We ran DFT-PBEsol on lithium indium germanide (Li2In3Ge3) (I-4m2, No. 119) and found that its magnetic moment per atom is 0.00 μB per atom.

When TlAl3Te5 (P213) is calculated with DFT-r2SCAN, the formation enthalpy is -0.50 eV atom⁻¹.